DFT results

Crystal  Space group  Functional  Density [g/cm^3]  Decomposition energy ΔEd (compound minus competing phases) [meV/atom]  Atomization energy per atom [eV atom⁻¹]
Rb₄U₅O₁₅  P4/mmm, tetragonal  r²SCAN  7.39  19  6.22